First-principles data

Task: estimate the r2SCAN result for an In atom (with a share of the trapped electrons; neighbours O at 2.12, 2.12 and 2.20 Å; nearest metal In at 2.79 Å; 2.3 Å from the defect) at an O vacancy holding one H (charge -1; as H on metal; the missing O was bonded to 2 In and 2 Zn; nearest metals Zn at 2.0 Å, Zn at 2.1 Å, In at 2.1 Å, In at 2.3 Å and In at 3.7 Å) in amorphous In-Ga-Zn oxide (In:Ga:Zn = 5:1:6) (remark: not checked against measurements; a learned potential made the glass; metals trap two of the electrons, and in HSE06 such forms are almost never as stable as charge +1; includes a lasting rearrangement of the glass; without the cell's charged background, about 0.2 eV higher per unit of positive charge; with the core hole its sign may differ).
Answer: In 1s XPS binding energy shift (initial-state approximation) referenced to the mean of all In sites in the defect-free film 0.41 eV and defect-induced initial-state shift in the In 1s binding energy of the same atom 0.32 eV

Task: estimate the r2SCAN result for an In atom (bonded to 5 O; 3.53 Å from the defect) at interstitial H (charge +1; as a hydroxyl; nearest metals In at 2.6 Å, In at 2.6 Å, Ga at 2.8 Å, Zn at 3.4 Å and In at 3.5 Å) in amorphous InGaZnO4 of low density (4.75 g/cm³) (remark: not checked against measurements; a learned potential made the glass; without the cell's charged background, about 0.2 eV higher per unit of positive charge; with the core hole its sign may differ).
Answer: In 1s XPS binding energy shift (initial-state approximation) referenced to the mean of all In sites in the defect-free film -0.10 eV and defect-induced initial-state shift in the In 1s binding energy of the same atom 0.00 eV